Simulation summary

[r²SCAN] trigonal barium platinum boride (BaPt6B4) (space group P-3m1, No. 164): net magnetic moment μ = 0.0 μ_B/atom
[r²SCAN] antiperovskite La3PbC: net magnetic moment μ = 0.0 μ_B/atom
[r²SCAN+rVV10] monoclinic copper iodide (CuI7) (space group Cm, No. 8): net magnetic moment μ = 0.0 μ_B/atom
[r²SCAN] TiMnFeCo (space group F-43m): net magnetic moment μ = 1.3 μ_B/atom
[r²SCAN+D4] Bi2PtSe2S3 (space group P-3m1): net magnetic moment μ = 0.0 μ_B/atom
[r²SCAN+rVV10] tetragonal H2O (space group I4_1/amd, No. 141): net magnetic moment μ = 0.0 μ_B/atom
[HSE06] RbZn2SbTe (space group I4mm): net magnetic moment μ = 0.0 μ_B/atom
[PBEsol] tetragonal calcium palladium germanide (CaPd2Ge2) (space group I4/mmm, No. 139): net magnetic moment μ = 0.0 μ_B/atom
[r²SCAN] orthorhombic CsAgICl (space group Cmc2_1, No. 36): net magnetic moment μ = 0.0 μ_B/atom
[rev-vdW-DF2] rhombohedral GeSbTe (space group R-3m, No. 166): net magnetic moment μ = 0.0 μ_B/atom
[r²SCAN] hexagonal intermetallic Os6RhIr (space group P-6m2, No. 187): net magnetic moment μ = 0.0 μ_B/atom
[PBEsol] cubic thorium mercury carbide (Th3HgC) (space group Pm-3m, No. 221): net magnetic moment μ = 0.0 μ_B/atom